Crystal, Symmetry, System, Method, Remark, Result
MoOCl4(a) → MoOCl3(a) + Cl(a) on the Mo(110) surface with a preadsorbed oxygen density of 6.2 atoms/nm², -, 1.12 nm² cell, harmonic transition-state theory on rev-vdW-DF2, "this method missed its lab check on clean surfaces' barriers; no saddle, as the path falls straight to the products; may be too fast, as any rise to the separated fragments isn't counted", "base-10 logarithm of the reaction probability per incident gas molecule at 300 °C, if not blocked by the layer 0.0"
CaAuBi, F-43m, r2SCAN structure, PBEsol + Boltzmann transport with a constant mean free path, "the same calculation in r2SCAN missed its lab check; without dispersion, so weakly bound layers or chains may lie too far apart", "ordinary RH (295 K, B → 0) -35.5 ×10⁻¹⁰ m³/C"
indium arsenide (InAs), #216, "carbon on an indium site at an antiphase domain boundary lying on (110), after sliding sideways from the ideal structure, charge +1", DFT (r2SCAN), -, "Bader charge of C at the site nearest the fault plane -0.93 e; d_min(C–X) at the site nearest the fault plane, X = any neighboring atom 2.089 Å; Bader charge of C far from the fault -0.80 e; nearest-neighbor distance of C far from the fault 2.107 Å"
"dissociative electron ionisation of isolated SeH(NCO) (products: SeH, NCO⁺, 2 e⁻)", -, -, r²SCAN-D4//ωB97X-D3(BJ), not checked against measurements, thermodynamic threshold energy at 0 K 14.14 eV